r2SCAN gives hexagonal ordered Sn1.5Ge0.5C in P6_3mc, No. 186 (-1.5% biaxial strain in the (0001) plane) a lattice constant a of 3.727 Å, a lattice constant c of 19.32 Å, a density of 6.469 g/cm³, a mean distance to the nearest neighbour of 2.263 Å, a shortest distance from Sn to its first shell of neighbours of 2.198 Å and a longest distance from Sn to its first shell of neighbours of 2.255 Å. PBEsol predicts that cubic intermetallic Os2FeSn in Fm-3m, No. 225 has a net magnetic moment of 0.97 μB/atom. SCAN gives CoMo in R-3m (remark: not the ground state) a net magnetic moment of 0.76 μB/atom. vdW-DF-cx gives tetragonal strontium lanthanum gallate (SrLaGaO4) in I4mm, No. 107 (+1.5% biaxial strain in the (110) plane, other dimensions held) (remark: doubtful) a hole mass (harmonic mean over directions) of 2.529 m_e.